{"formula": "V2InO5", "sg": "Cmcm, No. 63", "case": "(1 0 0)-oriented surface, V2InO5 termination above V2InO5", "xc": "r2SCAN", "outward shift δz of outer In atoms with respect to mid-slab [angstrom]": -0.04, "outward shift δz of outer V atoms with respect to mid-slab [angstrom]": -0.05}
{"formula": "Zr2Al4C5", "sg": "R-3m", "case": "(0001) surface, ending in Al over C", "xc": "r2SCAN", "isotropic part of the surface stress tensor (positive for tension) [N/m]": 2.5}
{"formula": "ZrAlSbO6", "sg": "P42nm, No. 102", "case": "(1 1 1)-oriented surface, O termination above Sb, from the bulk band edges", "xc": "HSE06", "E_vac − E_VBM [eV]": 7.7}
{"formula": "Al17O21N3", "sg": "P1", "case": "N on Al's site, site 1a at 0.74 0.37 0.51", "xc": "r2SCAN with HSE06 band edges", "remark": "further charges may be stable", "number of unpaired electrons in the +1 charge state": 1, "number of unpaired electrons in the 0 charge state": 0.00, "number of unpaired electrons in the -1 charge state": 1, "number of unpaired electrons in the -2 charge state": 2, "number of unpaired electrons in the -3 charge state": 1, "number of unpaired electrons in the -4 charge state": 0.00}
{"formula": "Cu3PSe2S2", "sg": "Pmn21, No. 31", "case": "Ni substitutional on Cu, site 4b at 0.25 0.34 0.46", "xc": "r2SCAN with HSE06 band edges", "remark": "further charges may be stable", "trap level Et − Ev (0/-1) [eV]": 1.20, "trap depth Ec − Et (0/-1) [eV]": 0.38}
{"formula": "SnBiBS4", "sg": "P21, No. 4", "case": "Pb substitutional on Bi", "xc": "r2SCAN+rVV10 with HSE06 band edges", "trap level Et − Ev (+1/-1) [eV]": 0.20, "trap depth Ec − Et (+1/-1) [eV]": 1.85}
{"formula": "Sc2Rh5P2", "sg": "P4/mmm", "case": "(100) surface, ending in Sc2Rh2 over Rh3P2", "xc": "r2SCAN", "E_vac − EF [eV]": 4.2}
{"formula": "CdLi2SiS4", "sg": "Pmn21, No. 31", "case": "Cd vacancy defect, in the growth that favours it most", "xc": "r2SCAN with HSE06 band edges", "remark": "further charges may be stable", "defect formation energy at mid-gap [eV]": 1.30}
{"formula": "C26H20N4O18Tb2", "sg": "P-1", "case": "(001) surface, ending in O (out of HO) over HN (out of H2N), H (out of H2N), C, C, H (out of HO) and C, from the bulk band edges", "xc": "r2SCAN+rVV10", "remark": "4f levels left out", "E_vac − E_VBM [eV]": 7.0}
{"formula": "LiAlGe", "sg": "F-43m", "case": "B on Ge's site", "xc": "r2SCAN with HSE06 band edges", "trap level Et − Ev (0/-1) [eV]": 0.02, "trap depth Ec − Et (0/-1) [eV]": 0.40}
{"formula": "TaSnO3", "sg": "C2, No. 5", "case": "C substitutional on O, site 4c at 0.14 0.03 0.33, in the growth that favours it most", "xc": "r2SCAN with HSE06 band edges", "formation energy in the +2 charge state with the Fermi level at the valence band maximum [eV]": 3.69, "formation energy in the +1 charge state with the Fermi level at the valence band maximum [eV]": 3.75, "formation energy in the 0 charge state with the Fermi level at the valence band maximum [eV]": 3.81}
{"formula": "C4H4BrN2NaO3", "sg": "C2/c", "case": "H vacancy, site 8f at 0.21 0.04 0.23", "xc": "r2SCAN+rVV10 with HSE06 band edges", "trap level Et − Ev (0/-1) [eV]": 2.50, "trap depth Ec − Et (0/-1) [eV]": 1.97}
{"formula": "AlTa4C3 MAX phase", "case": "(0001)-oriented surface, Ta termination above C and, on the other side, Al termination above Ta", "xc": "r2SCAN", "surface energy averaged over both terminations [J m⁻²]": 2.56, "azimuthally averaged mean surface stress (tensile > 0) [N/m]": 1.7}
{"formula": "Ga2BaGe2O8", "sg": "P21/c, No. 14", "case": "Al substitutional on Ge, site 4e at 0.06 0.08 0.74", "xc": "r2SCAN with HSE06 band edges", "remark": "further charges may be stable", "full width at half maximum of the emission band at 300 K for electron capture at charge 0 [eV]": 0.71}
{"formula": "SrLaGaO4", "sg": "I4mm", "case": "Sr vacancy, in the growth that favours it most", "xc": "r2SCAN with HSE06 band edges", "remark": "further charges may be stable", "formation energy in the +2 charge state with the Fermi level at the valence band maximum [eV]": 3.57, "formation energy in the +1 charge state with the Fermi level at the valence band maximum [eV]": 2.66, "formation energy in the 0 charge state with the Fermi level at the valence band maximum [eV]": 3.78, "formation energy in the -1 charge state with the Fermi level at the valence band maximum [eV]": 4.80, "formation energy in the -2 charge state with the Fermi level at the valence band maximum [eV]": 6.20}
{"formula": "Cs2NaC6N9", "sg": "P63/m", "case": "(21-30) surface, ending in half a plane of N over C, CN (out of CN2), N, NaN0.5 (out of NaN), N, C, CN (out of CN2), Cs, 1.5 N (out of 2 N) and C, from the bulk band edges", "xc": "r2SCAN", "E_vac − E_VBM [eV]": 6.6}